[GGA-PBEsol] tetragonal intermetallic FePt2 (I41/amd, #141), (001) surface, film 17.2 angstroms in thickness: electronic density of states near the Fermi level (within about 0.2 eV) = 0.859 states/eV per atom, spin polarization around the Fermi energy = -29.73 %, highest spin moment of any atom = 3.324 μ_B
[DFT-LDA] orthorhombic MgRhSi2 (magnesium rhodium silicide) (Cmcm, #63), (010) surface, film 8.9 angstroms in thickness: electronic density of states near the Fermi level (within about 0.2 eV) = 0.338 states/eV per atom